CaZnSn (P63/mmc) / r²SCAN / electron occupation of the 3d subshell per zinc atom: 10 / normalized first moment of the occupied Zn 3d projected density of states about E$_{F}$: -8.01 eV / electron occupation of the 5s subshell per tin atom: 1.7 / normalized first moment of the occupied Sn 5s projected density of states about E$_{F}$: -7.91 eV / electron occupation of the 5p subshell per tin atom: 4.3 / normalized first moment of the occupied Sn 5p projected density of states about E$_{F}$: -2.45 eV
AgLaSc$_{2}$ (#99) / r²SCAN / electron occupation of the 4d subshell per silver atom: 9.7 / normalized first moment of the occupied Ag 4d projected density of states about E$_{F}$: -5.19 eV